Computed values

MgMnCo2 (P4/mmm), -2.25% biaxial strain in the (001) plane by r2SCAN → out-of-plane strain normal to (001) 2.363 %